DFT results

- a-InGaZnO₄, O atom (neighbours Ga at 1.98 Å (which has 5 O), In at 2.08 Å (4 O), In at 2.16 Å (6 O), In at 2.32 Å (7 O); 4.0 Å from the defect) at an O vacancy (charge +2; the missing O was bonded to 1 In, 2 Ga and 1 Zn; nearest metals Ga at 2.2 Å, Ga at 2.2 Å, In at 2.3 Å, Zn at 2.7 Å and In at 3.3 Å), 1 eV smearing, energy calibration from the experimental ZnO peak position: r2SCAN with a full core hole (remark: not checked against measurements; a learned potential made the glass) σ_peak (O K-edge absorption, 1st of 2 peaks) 1.06 Mb, O K-edge XANES peak height (absolute cross section, 2nd of 2 peaks) 0.70 Mb